DFT results

CoCl$_2$ bulk phase [R-3m], etch reaction CoCl2(s) + Hdmae(g) → CoCl(dmae)(g) + HCl(g) (dmae = 2-dimethylaminoethoxide); rev-vdW-DF2//r2SCAN+rVV10 (remark: only r2SCAN+rVV10 has a lab check's verdict; its electronic state is in doubt); overall reaction energy per atom removed 1.75 eV
BaF$_2$(111) surface, reaction Ba* + 2 F* + HCl(g) → Ba vacancy + BaFCl(g) + HF(g) at a top Ba atom (originally bonded to 7 F), A = 1.48 nm² per surface cell; r2SCAN+rVV10 (remark: this method missed its lab check on which materials etch); overall reaction energy per atom removed 5.70 eV
bare h-La$_2$O$_3$(0001) slab, reaction La* + 3 HCl(g) + CO(g) → La vacancy holding 3 H + LaCl3(CO)(g) at a top La atom (originally bonded to 6 O), A = 1.20 nm² per surface cell; RPBE//r2SCAN+rVV10 (remark: not checked against measurements); overall reaction energy per atom removed -1.99 eV
fluorinated m-ZrO$_2$($\bar{1}$11) with 18.0 F/nm², reaction Zr* + 4 F* + 3 NH3(g) → Zr vacancy + ZrF(NH2)3(g) + 3 HF(g) at a top Zr atom (originally bonded to 6 F; already out on the surface, 6.4 Å from its lattice site), with surface reconstruction, 1.33 nm² surface cell; rev-vdW-DF2//r2SCAN+rVV10 (remark: r2SCAN+rVV10 missed its lab check on which materials etch; the surface has many rebuilt forms, and lower ones may exist; the surface is metastable, as it has a lower form); overall reaction energy per atom removed 5.76 eV
α-PdCl2(110), reaction Pd* + 2 Cl* + 2 CH3OH(g) → Pd vacancy + Pd(OCH3)2(g) + 2 HCl(g) at a top Pd atom (originally bonded to 4 Cl), 1.55 nm² cell; RPBE//r2SCAN+rVV10 (remark: r2SCAN+rVV10 missed its lab check on which materials etch); overall reaction energy per atom removed 3.55 eV
FeF$_3$(01$\bar{1}$2), fivefold site, reaction Fe* + 3 F* + 3 Hhfac(g) → Fe vacancy + Fe(hfac)3(g) + 3 HF(g) at a top Fe atom (originally bonded to 5 F), A = 1.33 nm² per surface cell; r2SCAN+rVV10 (remark: this method missed its lab check on which materials etch; another spin state is close in energy); overall reaction energy per atom removed 3.26 eV
MnCl$_2$ bulk phase [R-3m], etch reaction MnCl2(s) + Hacnac(g) → MnCl(acnac)(g) + HCl(g) (acnac = 4-iminopent-2-en-2-olate); HSE06-D3(BJ)//r2SCAN+rVV10 (remark: only r2SCAN+rVV10 has a lab check's verdict); overall reaction energy per atom removed 2.38 eV
β-PbF2(111), reaction Pb* + 2 F* + 2 CH4(g) → Pb vacancy + Pb(CH3)2(g) + 2 HF(g) at a top Pb atom (originally bonded to 7 F), 1.35 nm² cell; RPBE//r2SCAN+rVV10 (remark: r2SCAN+rVV10 missed its lab check on which materials etch; may include a rearrangement of the surface; the vacancy's form may be peculiar to r2SCAN+rVV10); overall reaction energy per atom removed 6.02 eV
GeO$_2$ bulk phase [P42/mnm], etch reaction GeO2(s) + 4 HCOOH(g) → Ge(HCOO)4(g) + 2 H2O(g); r2SCAN+rVV10; overall reaction energy per atom removed 0.95 eV
hexacoordinate site on the (100) face of ScF$_3$, reaction Sc* + 3 F* + 3 HI(g) → Sc vacancy + ScI3(g) + 3 HF(g) at a top Sc atom (originally bonded to 6 F), A = 1.62 nm² per surface cell; r2SCAN+rVV10 (remark: this method missed its lab check on which materials etch; includes a rearrangement of the surface; the vacancy's form may be peculiar to r2SCAN+rVV10); overall reaction energy per atom removed 5.19 eV
HfF$_4$ (100) with one HfF$_4$ unit added, reaction Hf* + 4 F* + 2 Si(CH3)3(OCH3)(g) → HfF2(OCH3)2(g) + 2 SiF(CH3)3(g) at the added Hf atom (originally bonded to 6 F), A = 1.52 nm² per surface cell; rev-vdW-DF2//r2SCAN+rVV10 (remark: r2SCAN+rVV10 missed its lab check on which materials etch); overall reaction energy per atom removed 1.13 eV
SnF$_4$(001) surface, reaction Sn* + 4 F* + 2 CH3CN(g) → Sn vacancy + SnF4(CH3CN)2(g) at a top Sn atom (originally bonded to 6 F), A = 1.65 nm² per surface cell; ωB97M-V//r2SCAN+rVV10 (remark: not checked against measurements); overall reaction energy per atom removed 2.98 eV
GaF3(01-12) at its sixfold site, reaction Ga* + 3 F* + 2 CH3OH(g) → Ga vacancy + GaF(OCH3)2(g) + 2 HF(g) at a top Ga atom (originally bonded to 6 F), 2.01 nm² cell; ωB97M-V//r2SCAN+rVV10 (remark: r2SCAN+rVV10 missed its lab check on which materials etch); overall reaction energy per atom removed 4.86 eV
α-AlF3(01-12) with one added AlF3 unit, reaction Al* + 3 F* + H2O(g) → AlF2(OH)(g) + HF(g) at the added Al atom (originally bonded to 5 F), 1.92 nm² cell; rev-vdW-DF2//r2SCAN+rVV10 (remark: r2SCAN+rVV10 missed its lab check on which materials etch); overall reaction energy per atom removed 3.29 eV
CuCl bulk phase [F-43m], etch reaction CuCl(s) + pyridine(g) → CuCl(py)(g) (py = pyridine); rev-vdW-DF2//r2SCAN+rVV10 (remark: only r2SCAN+rVV10 has a lab check's verdict); overall reaction energy per atom removed 0.12 eV
bulk FeCl2 [C2/m], etch reaction FeCl2(s) + Hhfac(g) → FeCl(hfac)(g) + HCl(g); rev-vdW-DF2//r2SCAN+rVV10 (remark: only r2SCAN+rVV10 has a lab check's verdict); overall reaction energy per atom removed 1.50 eV
(100) face of ZnCl$_2$ in the δ phase, reaction Zn* + 2 Cl* + 2 HI(g) → Zn vacancy + ZnI2(g) + 2 HCl(g) at a top Zn atom (originally bonded to 4 Cl), A = 1.82 nm² per surface cell; HSE06-D3(BJ)//r2SCAN+rVV10 (remark: r2SCAN+rVV10 missed its lab check on which materials etch); overall reaction energy per atom removed 2.02 eV
fluorinated (111) surface of cubic bixbyite In$_2$O$_3$, 3.4 F atoms/nm², reaction In* + 3 F* + 2 CH3OH(g) → In vacancy + InF(OCH3)2(g) + 2 HF(g) at a top In atom (originally bonded to 3 O and 3 F), A = 1.78 nm² per surface cell; r2SCAN+rVV10 (remark: this method missed its lab check on which materials etch); overall reaction energy per atom removed 7.27 eV
ZnF$_2$ bulk phase [P42/mnm], etch reaction ZnF2(s) + 2 PMe3(g) → ZnF2(PMe3)2(g); rev-vdW-DF2//r2SCAN+rVV10 (remark: only r2SCAN+rVV10 has a lab check's verdict); overall reaction energy per atom removed 0.42 eV
InF$_3$ bulk phase [R-3c], etch reaction InF3(s) + 2 CH3SH(g) → InF(SCH3)2(g) + 2 HF(g); RPBE//r2SCAN+rVV10 (remark: only r2SCAN+rVV10 has a lab check's verdict); overall reaction energy per atom removed 1.24 eV
CdF$_2$(111) surface, reaction Cd* + 2 F* + SiBr4(g) → Cd vacancy + CdFBr(g) + SiFBr3(g) at a top Cd atom (originally bonded to 7 F), A = 1.50 nm² per surface cell; rev-vdW-DF2//r2SCAN+rVV10 (remark: r2SCAN+rVV10 missed its lab check on which materials etch); overall reaction energy per atom removed 2.27 eV
fluorinated anatase TiO2(101), with 10.3 F per nm², reaction Ti* + 4 F* + 2 HCOOH(g) → Ti vacancy + TiF2(HCOO)2(g) + 2 HF(g) at a top Ti atom (originally bonded to 4 O and 2 F), 1.16 nm² cell; rev-vdW-DF2//r2SCAN+rVV10 (remark: r2SCAN+rVV10 missed its lab check on which materials etch); overall reaction energy per atom removed 3.68 eV
CuCl$_2$ bulk phase [C2/m], etch reaction CuCl2(s) + 2 CH3COOH(g) → Cu(CH3COO)2(g) + 2 HCl(g); RPBE//r2SCAN+rVV10 (remark: only r2SCAN+rVV10 has a lab check's verdict); overall reaction energy per atom removed 1.00 eV
SrF$_2$ bulk phase [Fm-3m], etch reaction SrF2(s) + 2 Hdmae(g) → Sr(dmae)2(g) + 2 HF(g) (dmae = 2-dimethylaminoethoxide); rev-vdW-DF2//r2SCAN+rVV10 (remark: only r2SCAN+rVV10 has a lab check's verdict); overall reaction energy per atom removed 4.84 eV